- tetragonal Ga3AlN4 in I-42m, #121, neutral aluminum vacancy defect, 32 atoms per supercell: r²SCAN cell spin magnetic moment 3 Bohr magnetons, highest spin moment of any atom 0.500 Bohr magnetons
- Nb4W5 in I4/mmm, (100) surface, 9.6 Å film: r²SCAN+D3(BJ)-ATM surface energy per unit area 4.06 J/m2
- monoclinic SnGe4C in Cm, #8: HSE06 (remark: doubtful: it includes the strain energy of another functional's geometry) enthalpy of formation 0.42 eV atom⁻¹
- triclinic MoSCl3 in P-1, #2, phosphorus atom occupying a sulfur lattice site, 1 of 8 replaced: HSE06+D3(BJ) (remark: doubtful) calculated widest band gap in the vicinity of the Fermi level 1.415 eV
- trigonal Ti3Co2Cu in P-3m1, #164, (10-10) slab, slab thickness = 3.6 Å: BEEF-vdW D(E) averaged from about 0.2 eV below to about 0.2 eV above EF 1.247 states/eV per atom, highest spin moment of any atom 0.000 Bohr magnetons
- tetragonal SrPdGe3 in I4mm, #107, neutral xenon in an interstitial position, 25 atoms per supercell: r²SCAN+D3(BJ)+SOC D(E) averaged from about 0.4 eV below to about 0.4 eV above EF 0.290 states/eV per atom
- monoclinic Ti4Mo3 in Cm, #8, (010) slab, slab thickness = 4.7 Å: r²SCAN surface energy per unit area 2.46 J/m2
- monoclinic Ge4Sn4SeS3Te4 in Pm, #6: r²SCAN (remark: doubtful: it includes the strain energy of another functional's geometry) enthalpy of formation -0.19 eV atom⁻¹
- tetragonal MnFe4 in I4/mmm, #139, (001) slab, slab thickness = 21.0 Å: PET-OMat-S (machine-learned potential) surface energy per unit area 2.61 J/m2
- monoclinic YRuO4 in P2_1/c, #14: PBEsol D(E) averaged from about 0.4 eV below to about 0.4 eV above EF 0.582 states/eV per atom
- orthorhombic Sr2CaWN4 in Pmn2_1, #31, neutral antisite strontium on the calcium sublattice, vs. pure elements, 32 atoms/cell: SevenNet-l3i5 (machine-learned potential) formation energy E_f 0.23 eV
- monoclinic Ag2Cu2TeO6 in C2/m, #12, (010) slab, slab thickness = 13.2 Å: PBEsol (remark: not the ground state) net spin moment 0.14 μB/atom
- trigonal Sc3ZrGe2C2 in P3m1, #156, titanium atom occupying a scandium lattice site (site 1 of 3), 1 of 12 replaced: SOGGA11 D(E) averaged from about 0.4 eV below to about 0.4 eV above EF 0.276 states/eV per atom
- rhombohedral Hf4Zr2C5 in R-3m, #166: r²SCAN+SOC D(E) averaged from about 0.4 eV below to about 0.4 eV above EF 0.360 states/eV per atom
- monoclinic BiIn2GaS6 in P2_1/m, #11, (010) slab, slab thickness = 5.7 Å: HSE06 calculated smallest valence-to-conduction band gap at the same k-point 2.566 eV
- Sc2HfZn6 in P6/mmm, (10-10) surface, 6.4 Å film: HISS calculated E_gap 0.00 eV
- trigonal carborundum in P3m1, #156, bromine atom occupying a carbon lattice site (site 5 of 5), 1 of 20 replaced: r²SCAN-L energy of substitution 6.16 eV
- orthorhombic Ti4AgIn3 in Fmmm, #69: PBEsol D(E) averaged from about 0.4 eV below to about 0.4 eV above EF 1.024 states/eV per atom
- tetragonal Ca4GeTeSe4 in I4/m, #87: PET-OMAD-S (machine-learned potential) enthalpy of formation -1.59 eV atom⁻¹
- TiNbO4, slab model of the (110) surface, t_film ≈ 7 Å, surface ∥ parent {100}_tet, S replacing the outermost O: r²SCAN WF 5.66 eV
- hexagonal Sc3Ru2IrAl3 in P-62m, #189, (10-10) slab, slab thickness = 17.6 Å: N12 WF 3.05 eV
- tetragonal Sr2RuRhGe2 in P-4m2, #115, neutral antisite rhodium on the germanium sublattice, vs. pure elements, 24 atoms/cell: PBEsol formation energy E_f 2.33 eV
- rhombohedral Hf3NbN4 in R-3m, #166, tantalum atom occupying a niobium lattice site, 1 of 4 replaced: r²SCAN+SOC energy of substitution 0.25 eV
- trigonal CoAgAl2 in P-3m1, #164, tin atom occupying an aluminum lattice site, 1 of 18 replaced: MACE-MPA-0 (machine-learned potential) energy of substitution 0.90 eV